First-principles data

formula	symmetry	functional	result
tetragonal LiAl2SbTe2	I-4m2, No. 119	r2SCAN+D4	shear modulus 19 GPa; Young's modulus 48 GPa
K5As4	C2	r2SCAN+rVV10	calculated density 2.52 g/cc; atomisation energy per atom 2.34 eV atom⁻¹; DOS at EF 0.087 per eV per atom
triclinic Ni2RuWRe2O11F	P-1, No. 2	r2SCAN meta-GGA	calculated bandgap energy 0.2 eV
monoclinic PbTi2O6	C2/m, No. 12	r2SCAN meta-GGA	calculated density 6.10 g/cc; energy relative to the most stable decomposition products 17 meV per atom; atomisation energy per atom 5.77 eV atom⁻¹